Computed values

Calculations on C13H7Cl3O2 in P-1 with r2SCAN+rVV10 yield a formation energy per atom of -0.17 eV per atom. With r²SCAN, we obtain for AlAsNi4Pd in P4/mmm a formation energy per atom of -0.41 eV per atom. With r²SCAN, we obtain for Nb4Rh5Ti in P4/mmm a formation energy per atom of -0.53 eV per atom. With r2SCAN+rVV10, we obtain for Bi3K3Te8U in R-3m a formation energy per atom of -0.76 eV per atom. Calculations on FeNbRbTe3 in P21/m with r2SCAN+rVV10 yield a formation energy per atom of -0.62 eV per atom. Calculations on CaFeOSe in Pnma with r²SCAN yield a formation energy per atom of -1.83 eV per atom. Calculations on Na3ThI7 in Cm with r2SCAN+rVV10 yield a formation energy per atom of -1.37 eV per atom. With r2SCAN+rVV10, we obtain for As3SrZn3 in P63/m a formation energy per atom of -0.50 eV per atom. With r2SCAN+rVV10, we obtain for K4Pu3Se8Zr in R-3m a formation energy per atom of -1.76 eV per atom. Calculations on Hf5Mn6Nb in Immm with r²SCAN yield a formation energy per atom of -0.02 eV per atom. With r²SCAN, we obtain for lithium metaniobate in C2/c a formation energy per atom of -2.74 eV per atom. Experimentally, LiNbO3 (hexagonal, R3c) has a formation enthalpy of -1365.2 kJ/mol (298 K). Calculations on Ca3Hf2N6Np in C2/m with r²SCAN yield a formation energy per atom of -1.70 eV per atom. Calculations on In2Pd2Ti3 in R-3m with r²SCAN yield a formation energy per atom of -0.45 eV per atom. With r2SCAN+rVV10, we obtain for Cl6K2PbTl2 in C2/m a formation energy per atom of -1.63 eV per atom. Calculations on La4TaN5 in I4 with r²SCAN yield a formation energy per atom of -1.50 eV per atom. With r²SCAN, we obtain for Al2CoFeHf2Ir2 in P-4m2 a formation energy per atom of -0.79 eV per atom.